## Si(100)-(2×1) passivated with one H per dimer atom (two per dimer), etch step (*Ge)(*Si)(*SiH)SiF + HF(g) + H2O(g) → (*Ge)(*SiH)SiF2 + *SiH + H2O(g) (HF breaking the Si-Si back bond, with H2O as the proton's relay; Ge in place of one of the site's Si neighbours), 1.18 nm² supercell
r2SCAN+rVV10 results
remark: this method missed its lab check on barriers; a higher saddle may lie on the way; the saddle covers only a later part of the step
activation energy from the adsorbed state: 1.16 eV
transition-state energy relative to the separated reactants: 0.28 eV

## α-cristobalite SiO2(101) with 4.9 single silanols per nm², etch step (*O)2SiF2 + HF(g) + H2O(g) → (*O)SiF3 + *OH + H2O(g) (HF breaking the Si-O back bond, with H2O as the proton's relay; once the site has reacted with 1 HF), 1.63 nm² cell
RPBE//r2SCAN+rVV10 results
remark: r2SCAN+rVV10 missed its lab check on barriers; the saddle may be that of another motion
activation energy from the adsorbed state: 0.95 eV
transition-state energy relative to the separated reactants: 0.26 eV
ETS − E_products(ads): 0.61 eV
highest overall barrier between any state and a later state, with the desorption step counted: 1.27 eV